DFT results

compound & case & theory & remark & initial-state O 1s binding-energy shift (relative to its element's mean in the defect-free film) [eV] & initial-state O 1s binding-energy shift (relative to the same atom without the defect) [eV] \\
\hline
low-density amorphous InGaZnO₄ (5.24 g/cm³) & O atom (bonded to 1 In and 2 Ga; 3.39 Å from the defect) at an O vacancy (charge +2; the missing O was bonded to 2 Ga and 1 Zn; nearest metals Zn at 2.3 Å, Ga at 2.5 Å, Ga at 2.7 Å, In at 3.3 Å and Ga at 3.8 Å) & r²SCAN & not checked against measurements; a learned potential made the glass; includes a lasting rearrangement of the glass; without the cell's charged background, about 0.2 eV higher per unit of positive charge; with the core hole its sign may differ & -0.32 & -0.52 \\